When a freestanding (001)-oriented HfO2 thin film 6 cation layers thick, cut from the ferroelectric orthorhombic Pca2_1 phase (polar c axis, 2 H2O adsorbed on each surface per 26 Å² cell, surfaces labeled by the as-cut polarization) is calculated with r²SCAN+rVV10 (remark: not checked against measurements; the film left that phase as it relaxed, and what it became depends on the search), the mean bond length in cation layer 1 (counted from the polarization's positive face) is 2.116 Å, the mean bond length in cation layer 2 (counted from the polarization's positive face) is 2.110 Å, the mean bond length in cation layer 3 (counted from the polarization's positive face) is 2.110 Å, the mean bond length in cation layer 4 (counted from the polarization's positive face) is 2.110 Å, the mean bond length in cation layer 5 (counted from the polarization's positive face) is 2.110 Å and the mean bond length in cation layer 6 (counted from the polarization's positive face) is 2.116 Å.

When a freestanding (011)-oriented ZrO2 thin film 4 cation layers thick, cut from the ferroelectric orthorhombic Pca2_1 phase (bare slab, polar direction along c, face labels follow the polarization of the bulk-truncated structure) is calculated with r²SCAN+rVV10 (remark: not checked against measurements; the film left that phase as it relaxed, and what it became depends on the search), the mean bond length in cation layer 1 (counted from the polarization's positive face) is 2.116 Å, the mean bond length in cation layer 2 (counted from the polarization's positive face) is 2.137 Å, the mean bond length in cation layer 3 (counted from the polarization's positive face) is 2.137 Å and the mean bond length in cation layer 4 (counted from the polarization's positive face) is 2.116 Å.

We ran r²SCAN+rVV10 on a free-standing (011) film of 7 cation layers cut from monoclinic (P21/c) Hf0.5Zr0.5O2 (Hf and Zr in alternate planes, bare) (remark: not checked against measurements) and found that its mean bond length in cation layer 1 (counted from the face with the higher vacuum level) is 2.055 Å, its mean bond length in cation layer 2 (counted from the face with the higher vacuum level) is 2.119 Å, its mean bond length in cation layer 3 (counted from the face with the higher vacuum level) is 2.135 Å, its mean bond length in cation layer 4 (counted from the face with the higher vacuum level) is 2.137 Å, its mean bond length in cation layer 5 (counted from the face with the higher vacuum level) is 2.132 Å and its mean bond length in cation layer 6 (counted from the face with the higher vacuum level) is 2.131 Å.